Calculated properties

Task: estimate the r2SCAN+rVV10 result for the reaction S-S + HBr → S-Br + H-S of one molecule with one S-S bond in glassy GeS<sub>2</sub> (at one 2.06 Å bond picked as typical, with the attacked S bonded to 1 S and 1 Ge, and the leaving S to 1 S and 1 Ge at an angle of 102° to the bond) (remark: a learned potential made the glass; the highest of 2 saddles; rough, as the saddle's unstable mode wasn't resolved; a higher saddle may lie on the way).
Answer: zero-point correction to the transition-state energy (relative to the free gas and the empty glass) 0.07 eV